DFT results

Q: What does DFT-r2SCAN give for TaVO₅ [P4/n]?
A: The heat of formation is -2.8 eV/atom.

Q: What does DFT-r2SCAN give for UAl₂₆B₅₄ [P6/mmm]?
A: The heat of formation is 0.0 eV/atom.

Q: What does r2SCAN+rVV10 give for MgBe₄TeSe₄ [P2₁]?
A: The heat of formation is -0.9 eV/atom.

Q: What does r2SCAN+rVV10 give for Bi₃In₄Te₇ [R3̄m]?
A: The heat of formation is -0.3 eV/atom.

Q: What does DFT-PBEsol give for TiRuO₃ [R3̄]?
A: The heat of formation is -1.9 eV/atom.

Task: estimate the r2SCAN+U result for GdGaTiO5 [Pbam].
Answer: heat of formation -3.2 eV/atom

Q: What does DFT-r2SCAN give for Ir₅Pt₆Cu₄ [P3̄m1]?
A: The heat of formation is -0.1 eV/atom.

Q: What does DFT-r2SCAN give for Zr₄Pt₁₃Au₃ [Pmm2]?
A: The heat of formation is -0.9 eV/atom.

Task: estimate the r2SCAN+rVV10 result for Na₂Zn₁₁S₁₂ [P4₂/nmc].
Answer: heat of formation -1.0 eV/atom

Q: What does DFT-PBEsol give for ReAg₆Al₂ [I4/mmm]?
A: The heat of formation is 0.0 eV/atom.

Q: What does DFT-PBEsol give for MgTi2N3 [P-3m1]?
A: The heat of formation is -1.6 eV/atom.

Task: estimate the DFT-r2SCAN result for CsLi5Nb6O12 [P-3].
Answer: heat of formation -2.5 eV/atom